DFT results

Compound; System; Functional; Remark; Result
TiN(100) with P in place of one Ti atom 2.2 Å below the surface; -; r²SCAN+rVV10 on rescaled rev-vdW-DF2 geometries; the same calculation in rev-vdW-DF2 missed its lab check on pure metals; "E_form(P_Ti) with respect to PH3(g) − 3/2 H2(g) and solid Ti 6.25 eV; segregation energy ΔE_seg referenced to a like site 4.2 Å beneath the surface (negative values favour this site) -0.02 eV"
La substituting for Pd in amorphous Pd80Si20; site average; RPBE on r²SCAN geometries; "not checked against measurements; a learned potential made the glass"; ΔE_sub, reference: bulk La, bulk Pd -1.06 eV
Pd in place of one Mo atom 4.6 Å below the Mo(100) surface; -; rev-vdW-DF2; this method missed its lab check on pure metals; substitutional formation energy E_form (Pd supplied by solid palladium, Mo removed to solid molybdenum) 0.78 eV
Nb in place of one Rh atom 1.8 Å below the Rh(100) surface; -; rev-vdW-DF2; this method missed its lab check on pure metals; "substitutional formation energy E_form (Nb supplied by solid niobium, Rh removed to solid rhodium) -2.16 eV; segregation energy ΔE_seg referenced to a like site 3.7 Å beneath the surface (negative values favour this site) -0.50 eV"
C substituting for one Ti atom at a depth of 5.1 Å in Si/Ti-terminated TiSi(210); b shortest, a longest axis, C relaxes away from the substitutional position; r²SCAN+rVV10 on rescaled rev-vdW-DF2 geometries; the same calculation in rev-vdW-DF2 missed its lab check on pure metals; ΔE_sub for C replacing Ti, with μ(C) = E(CH4, gas) − 2 E(H2, gas) and μ(Ti) = E(solid Ti) per atom 6.05 eV
Ti on Ni's site in amorphous Ni50Ta50; mean over sites; r2SCAN; "not checked against measurements; a learned potential made the glass; only 2 sites gave a value"; ΔE_sub, reference: bulk Ti, bulk Ni 0.53 eV
Rh substituting for one Si atom at a depth of 4.4 Å in Co/Si-terminated CoSi(100); -; r²SCAN+rVV10 on rescaled rev-vdW-DF2 geometries; "the same calculation in rev-vdW-DF2 missed its lab check on pure metals; the slab may have a lower magnetic state; the clean slab may be magnetic"; substitutional formation energy E_form (Rh supplied by solid rhodium, Si removed to solid silicon) 2.44 eV
In substituting for Ru in amorphous Ru37Ta37N26; site average; PBEsol on r²SCAN geometries; "not checked against measurements; a learned potential made the glass; only 2 sites gave a value"; ΔE_sub, reference: bulk In, bulk Ru 0.70 eV
Nb-substituted Cu(110) (one host atom replaced in the top layer); -; RPBE on rescaled rev-vdW-DF2 geometries; the same calculation in rev-vdW-DF2 missed its lab check on pure metals; "substitutional formation energy E_form (Nb supplied by solid niobium, Cu removed to solid copper) 1.99 eV; segregation energy ΔE_seg referenced to a like site 3.7 Å beneath the surface (negative values favour this site) 0.83 eV"
Hf substituting for Ru in amorphous Ru70Ta30; site average; RPBE on r²SCAN geometries; "not checked against measurements; a learned potential made the glass"; ΔE_sub, reference: bulk Hf, bulk Ru -0.04 eV
Sb substituting for Pd in amorphous Pd80Si20; site average; RPBE on r²SCAN geometries; "not checked against measurements; a learned potential made the glass"; ΔE_sub, reference: bulk Sb, bulk Pd 0.35 eV
Na substituting for Ta in amorphous Ta4N; site average; PBEsol on r²SCAN geometries; "not checked against measurements; a learned potential made the glass"; ΔE_sub, reference: bulk Na, bulk Ta 2.84 eV
Mg in place of one Si atom 4.5 Å below the Si-terminated hexagonal MoSi2(10-11) surface; -; r²SCAN+rVV10 on rescaled rev-vdW-DF2 geometries; the same calculation in rev-vdW-DF2 missed its lab check on pure metals; substitutional formation energy E_form (Mg supplied by solid magnesium, Si removed to solid silicon) 1.36 eV
Zr substituting for one Si atom at a depth of 3.1 Å in Si-terminated PtSi(011); indexed with b < a < c; r²SCAN+rVV10 on rescaled rev-vdW-DF2 geometries; the same calculation in rev-vdW-DF2 missed its lab check on pure metals; "substitutional formation energy E_form (Zr supplied by solid zirconium, Si removed to solid silicon) -0.22 eV; segregation energy ΔE_seg referenced to a like site 5.1 Å beneath the surface (negative values favour this site) -0.50 eV"
Mg substituting for Ta in amorphous TaB2; site average; r2SCAN; "not checked against measurements; a learned potential made the glass"; ΔE_sub, reference: bulk Mg, bulk Ta 1.29 eV
Sc_Si in WSi2(112) (tetragonal phase, Si termination, depth 0.5 Å); scandium relaxes away from the ideal site; rev-vdW-DF2; this method missed its lab check on pure metals; "substitutional formation energy E_form (Sc supplied by solid scandium, Si removed to solid silicon) -0.82 eV; segregation energy ΔE_seg referenced to a like site 4.4 Å beneath the surface (negative values favour this site) -1.74 eV"
single nickel atom in place of Si in the top plane of the Si/Ti-terminated C54 TiSi2 (131) surface; lattice constants ordered a < b < c, nickel displaced from the site upon relaxation; rev-vdW-DF2; this method missed its lab check on pure metals; "E_f(Ni_Si) referenced to solid Si and FM bulk Ni 0.82 eV; segregation energy ΔE_seg referenced to a like site 4.6 Å beneath the surface (negative values favour this site) -0.30 eV"
Ir in place of one Al atom in the top plane of the Al-terminated NiAl(100) surface; -; r²SCAN+rVV10 on rescaled rev-vdW-DF2 geometries; "the same calculation in rev-vdW-DF2 missed its lab check on pure metals; the clean slab may be magnetic"; substitutional formation energy E_form (Ir supplied by solid iridium, Al removed to solid aluminum) 0.12 eV
Pt on W's site in amorphous W50Si20N30; mean over sites; r2SCAN; "not checked against measurements; a learned potential made the glass"; ΔE_sub, reference: bulk Pt, bulk W 0.45 eV
Hf on Ti's site in amorphous TiB2; mean over sites; RPBE on r²SCAN geometries; "not checked against measurements; a learned potential made the glass"; ΔE_sub, reference: bulk Hf, bulk Ti 0.39 eV
Nb substituting for W in amorphous W36Si14N50; site average; r2SCAN; "not checked against measurements; a learned potential made the glass"; ΔE_sub, reference: bulk Nb, bulk W -1.36 eV
Zr in place of one Ru atom in the top plane of the Ru(10-10) surface; -; rev-vdW-DF2; this method missed its lab check on pure metals; "substitutional formation energy E_form (Zr supplied by solid zirconium, Ru removed to solid ruthenium) -1.87 eV; segregation energy ΔE_seg referenced to a like site 4.6 Å beneath the surface (negative values favour this site) -1.45 eV"
Bi substituting for Ni in amorphous Ni50Ta50; site average; PBEsol on r²SCAN geometries; "not checked against measurements; a learned potential made the glass; only 2 sites gave a value"; ΔE_sub, reference: bulk Bi, bulk Ni 2.42 eV
Si on Nb's site in amorphous NbN; mean over sites; RPBE on r²SCAN geometries; "not checked against measurements; a learned potential made the glass"; ΔE_sub, reference: bulk Si, bulk Nb 1.84 eV
H substituting for one Al atom at a depth of 4.0 Å in Al-terminated Al3Ti(110); H at the side of the vacancy, vacancy formation included; BEEF-vdW on rescaled rev-vdW-DF2 geometries; the same calculation in rev-vdW-DF2 missed its lab check on pure metals; replacement energy of Al by H, with ½ H2(g) as the H source and solid Al as the Al reservoir 2.19 eV
H in place of one Ni atom 4.4 Å below the Ni-terminated δ-Ni2Si(100) surface; axes b < a < c, H sits at the side of the vacancy, whose formation is included; r²SCAN+rVV10 on rescaled rev-vdW-DF2 geometries; "the same calculation in rev-vdW-DF2 missed its lab check on pure metals; the clean slab may be magnetic"; E_subst(H_Ni) relative to ½ H2(g) and ferromagnetic Ni(s) 1.78 eV
Zn in place of one N atom 4.8 Å below the N-terminated ε-TaN(10-11) surface; -; rev-vdW-DF2; this method missed its lab check on pure metals; E_subst(Zn_N) relative to Zn(s) and NH3(g) − 3/2 H2 7.44 eV
Ti substituting for one Zr atom at a depth of 4.3 Å in Si-terminated ZrSi2(021); axes c < a < b; r²SCAN+rVV10 on rescaled rev-vdW-DF2 geometries; the same calculation in rev-vdW-DF2 missed its lab check on pure metals; "substitutional formation energy E_form (Ti supplied by solid titanium, Zr removed to solid zirconium) 0.66 eV; segregation energy ΔE_seg referenced to a like site 4.6 Å beneath the surface (negative values favour this site) 0.07 eV"
Nb in place of one Pt atom in the top plane of the Pt(111) surface; -; rev-vdW-DF2; this method missed its lab check on pure metals; "substitutional formation energy E_form (Nb supplied by solid niobium, Pt removed to solid platinum) -2.45 eV; segregation energy ΔE_seg referenced to a like site 4.6 Å beneath the surface (negative values favour this site) 0.95 eV"
In on Ru's site in amorphous Ru50Ti50; mean over sites; r2SCAN; "not checked against measurements; a learned potential made the glass"; ΔE_sub, reference: bulk In, bulk Ru 0.66 eV
In in place of one Ti atom 5.1 Å below the Si/Ti-terminated Ti5Si3(0001) surface; -; r²SCAN+rVV10 on rescaled rev-vdW-DF2 geometries; "the same calculation in rev-vdW-DF2 missed its lab check on pure metals; the slab may have a lower magnetic state"; E_form(In_Ti) with respect to InH3(g) − 3/2 H2(g) and solid Ti -0.15 eV
Si-terminated NbSi2(10-12) with one Si atom in the surface plane replaced by Rh; rhodium relaxes away from the ideal site; RPBE on rescaled rev-vdW-DF2 geometries; "the same calculation in rev-vdW-DF2 missed its lab check on pure metals; metastable, as the impurity lies lower away from the site"; "substitutional formation energy E_form (Rh supplied by solid rhodium, Si removed to solid silicon) 0.87 eV; segregation energy ΔE_seg referenced to a like site 4.1 Å beneath the surface (negative values favour this site) -0.44 eV"